Calculations on Zr on Hf's site next to a vacancy of O in HfO2 [Pca21] (charge -1, spin 1/2, on the O site with 4 Hf at a mean 2.18 Å, about C1 symmetry, nucleus: Hf with 6 O at 2.08 to 2.20 Å, 3.33 Å from the atom with the most spin) with DFT-HSE06 (remark: hardly checked against measurements for such a metal; the electron may be partly the host's own; the orbital term is left out, and may be large; the isotropic part lacks core polarization) yield a ¹⁷⁷Hf Fermi contact hyperfine interaction of -22.7 MHz and a dipolar ¹⁷⁷Hf hyperfine coupling constant T (A∥ = a_iso + 2T) of 3.50 MHz.